Simulation summary

YAlO3 (yttrium monoaluminate) (No. 62), (100) plane strained biaxially by +3%
functional: DFT (r2SCAN)
length of lattice vector a: 5.200 angstrom
cell length b: 7.597 angstrom
lattice parameter c: 5.336 angstrom
ρ: 5.164 g cm⁻³
mean nearest-neighbour (NN) spacing: 1.994 angstrom
d_min(O–first shell): 1.911 angstrom
measured: YAlO3 (perovskite, Pnma): a = 3.68 Å (cubic or pseudocubic cell, on the paper's own axes); unstrained YAlO3 (Pnma): density = 5.37 g/cm³ (298 K, Ce-activated)

Hf3ZrSe3Te5 (P3m1), at 2 GPa
functional: r2SCAN+D3(BJ)
length of lattice vector a: 3.840 angstrom
lattice parameter c: 25.40 angstrom
ρ: 7.686 g cm⁻³
mean nearest-neighbour (NN) spacing: 2.759 angstrom
d_min(Te–first shell): 2.844 angstrom
longest Te–X distance (X = first-shell neighbor): 2.894 angstrom

Ru9Pt (P-6m2)
functional: DFT (PBEsol)
length of lattice vector a: 2.697 angstrom
lattice parameter c: 21.40 angstrom
ρ: 13.61 g cm⁻³
mean nearest-neighbour (NN) spacing: 2.617 angstrom

Na2CaHfTe4 (P2/m), +1% biaxial strain in the (010) plane
functional: hybrid DFT (HSE06)
length of lattice vector a: 7.688 angstrom
cell length b: 4.284 angstrom
lattice parameter c: 7.938 angstrom
ρ: 5.170 g cm⁻³
mean nearest-neighbour (NN) spacing: 3.032 angstrom
d_min(Hf–first shell): 2.899 angstrom